Computed values

free-standing (101) slab of polar orthorhombic (Pca21) Hf<sub>0.5</sub>Zr<sub>0.5</sub>O<sub>2</sub> with 8 cation layers, adsorbed OH⁻/H⁺ pairs at 1 per 37 Å² (anion on the positive face, cation on the negative), alternately stacked Hf and Zr planes, polar direction parallel to c by r2SCAN+rVV10 (remark: not checked against measurements; the bare film is only metastable; sensitive to the arrangement of H) → ionisation energy minus that of the adsorbate-free film (taken from the bulk valence band edge, mean of both sides) -0.45 eV
free-standing (010) slab of polar orthorhombic (Pca21) HfO<sub>2</sub> with 6 cation layers, polar along c, each face carrying 1 NH<sub>3</sub> per 26 Å² surface cell by r2SCAN+rVV10 (remark: not checked against measurements; the bare film is only metastable; sensitive to the arrangement of H) → ionisation energy minus that of the adsorbate-free film (taken from the bulk valence band edge, mean of both sides) -2.13 eV